Calculated properties

## interstitial O at the (011) twin boundary in MnP-type NiSi, one solute atom per 0.66 nm²
GGA-PBEsol results
remark: not checked against measurements
segregation energy from its most stable form, which pushes one Ni off its site into an interstice, in bulk NiSi (negative if bound) (most stable site): -0.46 eV